formula & system & theory & remark & excess energy per surface area (mean of both faces, relative to the crystal and free H2O at 0 K) [J/m²] & energy relative to the bulk monoclinic (P21/c) phase and free H2O at 0 K [meV per cation] \\
\hline
substrate-free ultrathin HfO$_{2}$ film (polar orthorhombic Pmn21 parent phase, (011) orientation, 5 cation layers) & indexed on a 3.4 × 5.1 × 3.8 Å cell, with 1 × (OH⁻ added on the positive face and H⁺ added on the negative face) per 43 Å² cell, faces named by its polarization as cut & LDA on r2SCAN+rVV10 geometries & not checked against measurements; the film left that phase as it relaxed, and what it became depends on the search & 0.984 & 367.7 \\